Simulation summary

* AlN(000-1) under H coverage, reaction NH2(g) + H* → NH3(g) (abstraction by a radical) at a surface N atom, H on three of every four top atoms, 1.00 nm² cell: r²SCAN+rVV10 (remark: its k-points omit Γ, so the gap may be too wide) lowest unoccupied energy level of the product slab with respect to vacuum, without any gaseous by-product -3.88 eV
* α-cristobalite SiO2(101) with 4.9 single silanols per nm², reaction O-AlH2(NEtMe2)* + H2O → O-AlH(OH)(NEtMe2)* + H2 (co-reactant's ligand exchange; following O-H* + AlH3(NEtMe2) → O-AlH2(NEtMe2)* + H2; the grafted Al is bonded to one O of the surface), 1.63 nm² cell: HSE06-D3(BJ)//r²SCAN+rVV10 lowest unoccupied energy level of the product slab with respect to vacuum, without any gaseous by-product -0.70 eV
* β-Si3N4(0001) with 6.0 Si-H and 6.0 NH per nm², etch step (*N)2(*NH)SiH + HF(g) + HF(g) → (*N)2SiHF···*NH2 + HF(g) (HF adding across the Si-N back bond (to *NH), with a second HF as the proton's relay), 1.50 nm² cell: HSE06-D3(BJ)//r²SCAN+rVV10 vacuum-aligned lowest unoccupied level of the product slab, free of gaseous products -1.07 eV